monoclinic B4 Co4 Mn1 W3 (space group Pm, #6), (001)-oriented surface by DFT-r2SCAN -> γ_surf 3.1 J/m²
rhombohedral C2 Cr4 N1 Nb1 (space group R-3m, #166) by DFT-r2SCAN -> energy relative to competing phases 116 meV per atom, electronic density of states at the Fermi level N(E_F) 0.36 per eV per atom
rhombohedral Ac2 Ag1 As3 Ca1 (space group R3m, #160) by r2SCAN+rVV10 -> mean atomic volume 29 Å³ per atom
ZnV7O12 (space group P1) by r2SCAN+U -> shear modulus 87 GPa, elastic modulus 230 GPa
rhombohedral Cl6 Hg1 Re1 (space group R-3, #148), (11-26)-oriented surface by r2SCAN+rVV10 -> γ_surf 0.3 J/m²
Mn3FeSi6 (space group Pcc2) by DFT-r2SCAN -> mean atomic volume 12 Å³ per atom
monoclinic Ag1 O5 Ti1 V1 (space group P2₁/c, #14) by r2SCAN+rVV10 -> crystal density 4.60 g cm⁻³, energy relative to competing phases 32 meV per atom, cohesive energy of the solid 5.82 eV atom⁻¹
YCr6Sn2Ge4 (space group P6/mmm) by DFT-PBEsol -> net magnetic moment μ 0.0 μB/atom
tetragonal Fe2 Ge2 Th1 (space group I4/mmm, #139), double counting: fixed, bands: pbesol, kelvin: 600 by PBEsol+DMFT at 600 K with a fixed double counting -> relative DMFT spectral weight of the magnetic ions at the poorer gap edge (taken as 0 for no gap or a gap set by a wide band) 0.00 %
diamond-cubic Ge by G₀W₀@HSE06 with spin-orbit coupling -> signed inversion gap at the G0W0 level (negative when bands are inverted) 0.89 eV, class margin from G₀W₀ quasiparticle energies 0.89 eV
Ag2SeS4 (space group P1) by DFT-r2SCAN -> mean atomic volume 26 Å³ per atom
orthorhombic S3 Sc1 Sm1 (space group Cmcm, #63) by r2SCAN+rVV10 (remark: 4f moments left out) -> net magnetic moment μ 0.0 μB/atom